DFT results

When tetragonal Ba4ZrTi3O12 [I4mm] is calculated with r2SCAN (on a learned potential's structures, which DFT didn't relax again where its forces were small, with any size correction from that potential's own relaxations), the 3D migration barrier of interstitial H is 0.547 eV.

When rhombohedral CaSn(BO3)2 [R-3] (ion: H, by: interstitial, directions: 3) is calculated with r2SCAN (on a learned potential's structures, which DFT didn't relax again where its forces were small, with any size correction from that potential's own relaxations), the 3D migration barrier of interstitial H is 0.919 eV.

When trigonal GdFe3(BO3)4 [P3_121] is calculated with r2SCAN+U (on a learned potential's structures, which DFT didn't relax again where its forces were small, with any size correction from that potential's own relaxations), the 3D migration barrier of interstitial H is 0.844 eV.

We ran r2SCAN (on a learned potential's structures, which DFT didn't relax again where its forces were small, with any size correction from that potential's own relaxations) on Ba2In2O5 [Ima2] and found that its 3D migration barrier of interstitial H is 0.833 eV.